YPdInO4 (I4mm), using the LaPdInO4 cell parameters
functional: GGA-PBE
average nearest-neighbor distance: 2.171 Å
mean distance d_avg of the 4 nearest atoms from the Y site: 2.275 Å

SnMgS2 (P4mm), using the SnCdS2 cell parameters
functional: rev-vdW-DF2
average nearest-neighbor distance: 2.600 Å
mean distance d_avg of the 4 nearest atoms from the Mg site: 2.523 Å